Computed values

According to PBEsol, the Mn_Co defect (site 1 of 3) in Co3NiCu4 [P3m1, trigonal] (Mn doping level: 8.33%) has a density of states N(E) averaged over approximately E_F ± 0.4 eV of 0.930 states/eV per atom, a spin polarization near the Fermi level of -51.37 %, a total spin magnetic moment of the cell of 21.52 μB and a maximum site-projected spin moment of 2.853 μB. At the r²SCAN level, the v_Au^0 defect (7-fold site) in Mg4Au3Bi [R-3m, rhombohedral] (supercell size: 32 atoms) shows a density of states N(E) averaged over approximately E_F ± 0.4 eV of 0.262 states/eV per atom. According to SCAN, Sn substituting for Al (site 2 of 5) in Ti2NbAl9 [C2/m] (1 in 27) has a density of states N(E) averaged over approximately E_F ± 0.4 eV of 0.323 states/eV per atom. According to r²SCAN, the Pb_Sn defect in Mg4Au2Sn [R-3m, rhombohedral] (substitution level 1/4) has a density of states N(E) averaged over approximately E_F ± 0.4 eV of 0.312 states/eV per atom. At the v2-sregTM level, the C_i^0 defect in TiMo6CrN8 [P-1, triclinic] (supercell size: 32 atoms) shows a density of states N(E) averaged over approximately E_F ± 0.4 eV of 0.365 states/eV per atom. At the r²SCAN level, the W_Mo^0 defect in Nb2W3Mo2 [R-3m, rhombohedral] (supercell size: 28 atoms) shows a density of states N(E) averaged over approximately E_F ± 0.4 eV of 0.441 states/eV per atom. According to r²SCAN, a neutral Zn vacancy in V2Pt9Zn [P4/mmm] (48-atom cell) has a density of states N(E) averaged over approximately E_F ± 0.4 eV of 0.813 states/eV per atom, a spin polarization near the Fermi level of 33.33 %, a total spin magnetic moment of the cell of 6.777 μB and a maximum site-projected spin moment of 1.355 μB. According to r2SCAN+rVV10, the Co_Ni defect (site 2 of 2) in TiNi4Al5 [P4/mmm, tetragonal] (substitution level 1/16) has a density of states N(E) averaged over approximately E_F ± 0.4 eV of 0.509 states/eV per atom. At the r²SCAN level, the v_Ti^0 defect (site 1 of 2) in ordered TiMnRhGa0.5Al0.5 [P-4m2, tetragonal] (supercell size: 32 atoms) (remark: doubtful: the cells may be in different spin or electronic states, so their differences needn't come from the stated change) shows a density of states N(E) averaged over approximately E_F ± 0.4 eV of 0.389 states/eV per atom, a spin polarization near the Fermi level of 63.11 %, a total spin magnetic moment of the cell of 12 μB and a maximum site-projected spin moment of 3.833 μB. At the vdW-DF-C09 level, the Zn_Co defect (6-fold site) in Co2Al5 [P6_3/mmc, hexagonal] (substitution level 1/8) shows a density of states N(E) averaged over approximately E_F ± 0.4 eV of 0.327 states/eV per atom. According to HSE06, the Sr_Ba^0 defect (14-fold site) in Ba2Sr2Cu [P4/mmm, tetragonal] (supercell size: 30 atoms) has a density of states N(E) averaged over approximately E_F ± 0.4 eV of 0.906 states/eV per atom. At the HSEsol level, the v_Ru^0 defect (site 4 of 4) in Ru4IrNiAl6 [P4mm, tetragonal] (supercell size: 48 atoms) shows a density of states N(E) averaged over approximately E_F ± 0.4 eV of 0.354 states/eV per atom. At the N12 level, the Te_Se defect (next to 1 Ca and 3 Mo) in CaMo6Se8 [R-3, rhombohedral] (substitution level 1/16) shows a density of states N(E) averaged over approximately E_F ± 0.4 eV of 0.428 states/eV per atom. According to HSE06, Sc8CN3S3 [R-3m, rhombohedral] has a density of states N(E) averaged over approximately E_F ± 0.4 eV of 0.278 states/eV per atom. According to PBEsol, the Rh_Ge^0 defect (site 1 of 4) in RhPd3Ge4 [Pm, monoclinic] (supercell size: 32 atoms) has a density of states N(E) averaged over approximately E_F ± 0.4 eV of 0.427 states/eV per atom. At the r2SCAN+rVV10 level, NiIn5 [I4/mcm, tetragonal] shows a density of states N(E) averaged over approximately E_F ± 0.4 eV of 0.305 states/eV per atom.